Computed values

Formula & Space group & Case & Functional & Remark & Result \\
\hline
monoclinic La$_2$PdAu(210) & No. 11 & - & RPBE & - & barrier to splitting adsorbed N2 in RPBE 0.76 eV; barrier to splitting gaseous N2 in RPBE 0.58 eV; energy of N2's fragments side by side in RPBE -1.34 eV; adsorption energy of whole N2 in RPBE -0.51 eV \\
cubic SrPtP(110) & No. 198 & - & RPBE & on (110), nearest to P & barrier to splitting adsorbed N2 in RPBE 2.96 eV; transition-state energy for splitting N2 in RPBE 2.82 eV; energy of N2's fragments side by side in RPBE 0.84 eV \\
YNi4Cu & P6/mmm & (0001) surface & RPBE & on the Ni side of (0001), nearest to Ni & barrier to splitting adsorbed N2 in RPBE 2.85 eV; barrier to splitting gaseous N2 in RPBE 2.54 eV; energy of N2's fragments side by side in RPBE 1.21 eV; transition-state energy for splitting N2 in RPBE 2.54 eV \\